First-principles data

Task: estimate the DFT-PBEsol result for In2Al2PAs3 (space group Cm).
Answer: calculated bandgap 0.82 eV

Task: estimate the PBE+D3(BJ) result for a 2D slab of β-ZrNCl (1 layer thick).
Answer: valence band maximum below the vacuum level 6.67 eV

Q: What does DFT-PBE give for Sc2TiSiO7 (space group Cm) (remark: doubtful)?
A: The hole conductivity effective mass (directional harmonic mean) is 4.640 m0.

Q: What does WC give for the (0001) facet of alpha-quartz GeO2 (d_slab = 7.6 Å) (remark: doubtful: it includes the strain energy of another functional's geometry)?
A: The surface energy is 0.78 J m⁻².

Task: estimate the DFT-PBE result for a slab cut parallel to the (010) plane of ordered Mg0.25Zn0.75O (~8 Å thick ({110} of the parent tetragonal lattice), outermost Zn replaced by Cu) (remark: doubtful).
Answer: magnetic moment 0.05 μB per atom

Q: What does DFT-r2SCAN give for a neutral vacant W site (Va_W) in CsNbWO6 (space group #74) (supercell of 36 atoms)?
A: The total spin magnetic moment of the cell is 6 μB and the highest spin magnetic moment among all atomic sites is 0.698 μB.

Q: What does HSE06@PBE give for the (100) facet of InGaSTe (space group #31) (d_slab = 4.1 Å)?
A: The calculated Eg (direct) is 1.365 eV.

Q: What does DFT-HSE06 give for S at the P position (S_P) in a sheet of AgBiPCl (+1% in-plane biaxial strain, 25% S doping) (remark: doubtful)?
A: The valence band maximum below the vacuum level is 3.95 eV.

Q: What does MS2 give for the (100) facet of K2HgO2 (space group #139) (d_slab = 7.8 Å)?
A: The electron affinity (EA) is 1.29 eV.

Task: estimate the PBE+D3(BJ) result for a sheet of PbSnO2 (space group P4/nmm) (2 layers).
Answer: mean nearest-neighbour (NN) spacing 2.282 Å, distance between the outermost atomic planes 7.557 Å and mean layer spacing 5.217 Å

Task: estimate the SevenNet-0+D3(BJ) (machine-learned potential) result for ordered Sb2Se2.5S0.5 (space group #31).
Answer: atomic volume 25.7 A^3/atom

Task: estimate the DFT-PBE result for Al substituting for Sn in SnSi4C5 (space group P3m1) (1 in 7) (remark: doubtful: the moment doesn't fit the electron count, so bands are partly filled on this k-mesh).
Answer: total spin magnetic moment of the cell 0.556 μB and highest spin magnetic moment among all atomic sites 0.049 μB

Q: What does HSE06@PBE give for the (11-20) facet of GeSnSTe (space group #160) (d_slab = 4.2 Å)?
A: The calculated Eg (direct) is 1.938 eV.

Q: What does SevenNet-l3i5 (machine-learned potential) give for ScGaIn2O6 (space group R3)?
A: The atomic volume is 12.0 A^3/atom.

Q: What does HSE06@PBE give for the (100) facet of Te5Se (space group #5) (d_slab = 5.8 Å)?
A: The valence band maximum below the vacuum level is 5.72 eV.

Q: What does r²SCAN+D3(BJ) give for Bi4Sb2Te9 (space group C2/m)?
A: The hole conductivity effective mass (directional harmonic mean) is 0.183 m0.